First-principles data

Formula, Symmetry, Case, Method, Remark, Highest phonon wavenumber at q = 0 (without LO–TO splitting) [cm-1]
MgLaSn, P6_3/mmc, -, GGA-PBEsol, without LO-TO splitting, 259
Ag2AlSn, P4/mmm, -, MACE-MPA-0 (machine-learned potential), without LO-TO splitting, 161
Hf2GaC, R-3m, +1.5% uniaxial strain along [11-20], SevenNet-l3i5 (machine-learned potential), without LO-TO splitting, 500
CdBiSbTe, R3m, -, r²SCAN, without LO-TO splitting, 164